DFT-PBEsol predicts that rhombohedral ordered GeS0.2Se0.6Te0.2 [R3m, no. 160] has an elastic stiffness coefficient c13 of 29.79 GPa, an elastic stiffness coefficient c33 of 56.56 GPa, an elastic stiffness coefficient c44 of 39.93 GPa, a ν (Hill average) of 0.227, a longitudinal sound speed in the polycrystalline material of 4.020 km s⁻¹ and an aggregate shear-wave velocity VS of 2.389 km s⁻¹.